Crystal & Space group & Case & Functional & Mean atomic volume [Å^3/atom] \\
\hline
Cu2CdPbS2Te2 & Fmm2 & at 2 GPa & PBEsol & 24.8 \\
stannite Cu2ZnSiTe4 & - & - & PET-OMAD-S (machine-learned potential) & 26.2 \\